crystal & symmetry & case & theory & remark & average volume per atom [Å³/atom] \\
\hline
ordered CuS$_{0.5}$Se$_{0.5}$ & P3m1 & -2.25% biaxial strain in the (0001) plane & BLYP & - & 19.5 \\
FeNi2O3 & P-3m1 & +1.6% biaxial strain in the (10-10) plane & PBEsol & not the ground state & 9.2 \\